DFT results

compound  space group  theory  remark  formation energy [eV per atom]  experiment
As<sub>2</sub>Hg  No. 69  DFT-r2SCAN  -  0.31  -
AuCu<sub>2</sub>InSn<sub>8</sub>  No. 139  DFT-HSE06  -  0.08  -
Pb3Si5  R3m  DFT-r2SCAN  -  0.38  -
Ir<sub>3</sub>Si  No. 140  DFT (LDA)  doubtful: it includes the strain energy of another functional's geometry  -0.41  formation enthalpy = -36.7 kcal/mol (298 K)
MgPtZn  No. 6  DFT-HSE06  -  -0.63  -
CsKSe  No. 166  rMS-RPBEl  -  -1.07  -
AlIn<sub>2</sub>NSb<sub>2</sub>  No. 156  optB86b-vdW  doubtful: it includes the strain energy of another functional's geometry  0.06  -
ordered Zn<sub>0.25</sub>Hg<sub>0.75</sub>Se  No. 8  PET-OMat-S+D3(BJ) (machine-learned potential)  -  -0.26  -
Zr3CN2  P-3m1  DFT-r2SCAN  -  -1.69  -
TiAgZnSn  P4mm  DFT-r2SCAN  -  -0.06  -
Be<sub>4</sub>S<sub>5</sub>Se<sub>3</sub>Zn<sub>4</sub>  No. 156  DFT-r2SCAN  -  -0.98  -
FeRu<sub>2</sub>V<sub>5</sub>  No. 65  PET-OMat-S (machine-learned potential)  -  -0.25  -
ZrPd2Ga  Fm-3m  DFT-r2SCAN  -  -0.76  -
Hf2VC2  R-3m  DFT-HSE06  -  -0.65  -
CuS<sub>3</sub>SrY  No. 63  vdW-DF-cx  -  -1.97  -
Cu<sub>2</sub>GaS<sub>4</sub>Y  No. 82  DFT-HSE06  -  -1.04  -
Cs<sub>2</sub>IrKO<sub>6</sub>  No. 225  DFT-HSE06  -  -0.79  -
O<sub>8</sub>SiTiZr<sub>2</sub>  No. 44  DFT-HSE06  -  -3.20  -
Hg<sub>4</sub>Se<sub>5</sub>Sn  No. 82  AM05  doubtful: it includes the strain energy of another functional's geometry  -0.20  -
AlCoNiTi  No. 47  DFT-r2SCAN  -  -0.48  -
ILaO<sub>4</sub>Sb<sub>2</sub>  No. 123  DFT-r2SCAN  -  -2.08  -
TaRuIrRh  Pmmm  DFT (LDA)  doubtful: it includes the strain energy of another functional's geometry  -0.51  -
Ga<sub>5</sub>InP<sub>6</sub>  No. 157  DFT-PBEsol  -  -0.36  -
GeS2  P21  r2SCAN+SOC  -  -0.31  GeS2 (phase not stated): formation enthalpy = -0.4332 eV/atom (298 K)
Au<sub>2</sub>MgMo  No. 123  DFT-PBEsol  -  -0.11  -
AgAu  No. 129  PET-MAD-S 1.6 (machine-learned potential)  -  -0.03  Ag0.5Au0.5 (alloy, Fm-3m): formation enthalpy = -0.95 kcal/mol (solid solution)
AsIn<sub>4</sub>NP<sub>2</sub>  No. 25  PET-OMAD-S (machine-learned potential)  -  -0.05  -
MoPdTiZr  No. 216  DFT-HSE06  doubtful: it includes the strain energy of another functional's geometry  -0.37  -
AsBaFMg  No. 129  PET-MAD-S 1.6+D3(BJ) (machine-learned potential)  -  -2.37  -
AuBaSn  No. 187  AM05  doubtful: it includes the strain energy of another functional's geometry  -0.67  -
Ag<sub>2</sub>Cd<sub>2</sub>Cs<sub>2</sub>SeTe<sub>3</sub>  No. 5  r2SCAN+D3(BJ)-ATM  -  -0.75  -
CoFe<sub>2</sub>Mn<sub>3</sub>  No. 10  DFT-PBEsol  not the ground state; doubtful  0.00  -